Simulation summary

α-cristobalite SiO2(101) with 4.9 single silanols per nm², Mo atom (in CHCl3MoO2; bonded to 2 O and 3 Cl, and to O of the surface) of the adsorbed product of the step O-MoCl4* + HCOOH → O-MoCl3(O2CH)* + HCl (earlier: MoCl5 binds at O-H and loses Cl as HCl), coverage 0.61 per nm²; r2SCAN ΔSCF on r2SCAN+rVV10 geometries (remark: its lab check passed, but had no case like this; its calibration, in a metal, may not carry over; the product may have lower forms; less sure, as electrons probably drifted into a level that the hole pulls down; about the mean of a spin-split line; functionals disagree widely; less sure for a transition metal in a compound); Mo 3d5/2 BE (vs. E_vac of the adsorbate-free surface, one-point calibration to experiment): 238.70 eV
low-density amorphous structure of InGaZnO4 at 5.53 grams per cubic centimetre, O atom (bonded to 2 Ga and 1 Zn at 1.82 to 2.03 Å) (the higher in coupling of 2 such), defect-free, melt-quenched sample 8; r2SCAN with semicore states (remark: such values missed their lab check; a learned potential made the glass); C_Q(¹⁷O): 5.32 MHz
ferroelectric orthorhombic HfO2, Si-H pair (Si_Hf–H_i), ground-state configuration in each charge state; HSE06 hybrid DFT (remark: not checked against measurements); CTL (+1/-1) referenced to the valence band edge, cell volume changed hydrostatically by -1.5%: 3.755 eV; CTL (+1/-1) referenced to the valence band edge, cell volume changed hydrostatically by +1.5%: 3.580 eV; (+1/-1) charge transition level above the VBM at -2% biaxial strain in the (001) plane: 3.837 eV; (+1/-1) charge transition level above the VBM at +2% biaxial strain in the (001) plane: 3.532 eV; (+1/-1) charge transition level above the VBM at -1% strain under uniaxial stress along [100]: 3.620 eV; (+1/-1) charge transition level above the VBM at +1% strain under uniaxial stress along [100]: 3.711 eV
bare (0001) face of ruthenium, reaction [CH3O3S]* + Ru(tmm)(CO)3 → [CH3O3S]Ru(tmm)(CO)2* + CO (Ru(tmm)(CO)3 = tricarbonyl(trimethylenemethane)ruthenium) at a full inhibitor layer of methanesulfonic acid (bound by MeSO3H → CH3SO3* + ½ H2; 5.7 per nm²), A = 1.57 nm², P = 10 Pa; transition-state theory on rev-vdW-DF2//r2SCAN+rVV10 (remark: not checked against measurements; an unconfirmed saddle; with estimated vibrations); activation energy for reaction out of the adsorbed state from the Arrhenius equation at 250 °C: 1.51 eV; log k (base 10, k in s⁻¹) for the surface reaction from the adsorbed state at 250 °C: -2.1; log10 of the reaction probability at 250 °C: -17.6
2H-WSe2, substitutional Mo impurity at the W site (Mo_W), atoms exchanged with reservoirs of the pure elements; rev-vdW-DF2 with HSE06 band edges (remark: not checked against measurements); ΔHf (EF = E_VBM + Eg/2): -0.41 eV; favoured charge state with the Fermi energy at the middle of the band gap: 0.00 e